First-principles data

the aqueous cleavage of the Si-O bond of Si(CH3)(OH)2-OSiH3 (a cluster model of a low-k organosilicate) by H3PO4, 1 further explicit water, etchant at 1 mol/L, associative path by B3LYP-D4/C-PCM (remark: this method missed its lab check) => Gibbs energy rise at 25 °C (between the two points that set ωB97M-V's barrier) 87.9 kJ/mol